crystal; symmetry; theory; formation enthalpy [eV/atom]
spinel CuRh2S4; Fd-3m; HSE06+D3; -0.62